First-principles data

The reaction InCl(g) → InCl* (adsorption of a growth species) on clean GaP(001)-2×4 with mixed dimers (2.36 nm² cell) was studied in r²SCAN+rVV10, where its shortest bond from the adsorbed In to the surface's Ga equals 3.09 Å, its shortest bond from the adsorbed In to the surface's P equals 3.18 Å and its shortest bond from the adsorbed Cl to the surface's Ga equals 2.34 Å.